Calculated properties

Pt3Ge (space group C2/m) by PBEsol → min. Ge–1NN distance 2.446 Å, longest center-to-vertex distance in the Ge coordination polyhedron 2.587 Å
HfGeTi2O8 (space group P2) by r2SCAN → min. Ge–1NN distance 1.904 Å, longest center-to-vertex distance in the Ge coordination polyhedron 1.914 Å
Ge7Si9 (space group Pm) by PBEsol → min. Ge–1NN distance 2.392 Å, longest center-to-vertex distance in the Ge coordination polyhedron 2.460 Å
GeSc2SeTe3 (space group Imm2), +1.6% uniaxial strain along [010], other dimensions held by r2SCAN (remark: doubtful) → min. Ge–1NN distance 2.832 Å, longest center-to-vertex distance in the Ge coordination polyhedron 3.100 Å
GeSi2O6 (space group C222), uniaxial ε_[001] = +1.6%, ε⊥ = 0 by PBEsol (remark: doubtful) → min. Ge–1NN distance 1.754 Å, longest center-to-vertex distance in the Ge coordination polyhedron 1.754 Å
GeO2 (space group Cc) by PBE → min. Ge–1NN distance 1.756 Å, longest center-to-vertex distance in the Ge coordination polyhedron 1.774 Å
CoNi3Ge4 (space group Pm) by PBEsol → min. Ge–1NN distance 2.301 Å, longest center-to-vertex distance in the Ge coordination polyhedron 2.840 Å
Sn4Ge3Si5 (space group Cm) by PBEsol → min. Ge–1NN distance 2.412 Å, longest center-to-vertex distance in the Ge coordination polyhedron 2.667 Å